Simulation summary

Calculations on a Fe interstitial defect (Fe_i) in beta-silicon nitride [P63/m] (charge +2, spin 2, about Ci symmetry, nucleus: Si with 4 N at 1.72 to 1.78 Å, 3.47 Å from the atom with the most spin, mean of 2 alike, the 2nd highest in isotropic coupling's size of 3 such) with hybrid DFT (HSE06) (remark: the isotropic part lacks core polarization) yield an isotropic ²⁹Si hyperfine coupling a of -0.36 MHz and an axial ²⁹Si hyperfine coupling b (A∥ = a + 2b) of -0.36 MHz.

With r2SCAN on HSE06 geometries, we obtain for the Sb–vacancy pair (Sb_Si–Vac_Si) in silicon-I (charge -2, spin 1/2, about D3d symmetry, nucleus: Si with 4 Si at 2.35 to 2.36 Å, 3.92 Å from the atom with the most spin, mean of 12 alike) (remark: probably depends on the cell's size; sensitive to the k-mesh; rough, as it's sensitive to the k-mesh; the isotropic part lacks core polarization) an isotropic ²⁹Si hyperfine coupling a of -7.90 MHz and an axial ²⁹Si hyperfine coupling b (A∥ = a + 2b) of -0.44 MHz.

Calculations on N on C's site next to interstitial H in 4H-SiC [P63mc] (4H polytype, charge +1, spin 1/2, on the quasi-cubic site of C, about Cs symmetry, nucleus: Si with 4 C at 1.87 to 1.89 Å, 2.46 Å from the atom with the most spin) with r2SCAN on HSE06 geometries (remark: this charge is never the stable one; the isotropic part lacks core polarization) yield an isotropic ²⁹Si hyperfine coupling a of -23.3 MHz and an axial ²⁹Si hyperfine coupling b (A∥ = a + 2b) of -1.92 MHz.

With r2SCAN on HSE06 geometries, we obtain for the Ga-P pair (Ga_Si–P_Si) in α-quartz silica (charge -1, spin 1/2, about C1 symmetry, nucleus: Si with 4 O at 1.61 to 1.62 Å, 3.03 Å from the atom with the most spin) (remark: this charge is never the stable one; the isotropic part lacks core polarization) an isotropic ²⁹Si hyperfine coupling a of 2.98 MHz and an axial ²⁹Si hyperfine coupling b (A∥ = a + 2b) of -1.16 MHz.